N-for-O substitution near the interface of a-SiO2 capping a-InGaZnO4 (model 2), d_int = 3.5 Å (in a-InGaZnO4, from interface #2) by HISS (remark: one site in one model; a metastable level in HSE06; the glass itself may hold the carrier; includes a wider rearrangement of the stack; the same calculation in HSE06 missed its lab check) => +3/+2 trap level above the valence band edge of amorphous InGaZnO4 2.97 eV, +1/0 trap level above the valence band edge of amorphous InGaZnO4 0.86 eV
a Ga vacancy near the interface of amorphous Al2O3 on amorphous InGaZnO4, 2.2 Å into the amorphous InGaZnO4 from interface 1 by DFT-HSE06 (remark: one site in one model; the glass itself may hold the carrier; includes a wider rearrangement of the stack; an unsure charge correction; this method missed its lab check) => +1/-1 trap level above the valence band edge of amorphous InGaZnO4 1.67 eV, 0/-1 trap level above the valence band edge of amorphous InGaZnO4 1.69 eV